formula & space group & case & theory & result \\
\hline
LaAu2Ag2 & I4/mmm & (100) surface, 4.0 Å film & HISS & density of states within about 0.2 eV of the Fermi level 0.676 states/eV per atom \\
ordered Zr$_{0.125}$Ti$_{0.875}$Se & Cm, no. 8 & - & DFT (PBEsol) & formation energy -1.2 eV/atom \\